Calculated properties

RbCuCl3 (Pnma) by r2SCAN meta-GGA -> density 3.33 g cm⁻³, decomposition energy (negative if stable) 36 meV per atom, crystal binding energy relative to isolated atoms 3.06 eV/atom
NiMn$_{7}$O$_{12}$ (C2/c) by r2SCAN+U -> density 5.08 g cm⁻³, decomposition energy (negative if stable) 1 meV per atom